Simulation summary

Within PBEsol, tetragonal NbSi₅C₆ (P-4m2) is found to have a formation energy from the elements of -0.1 eV/atom.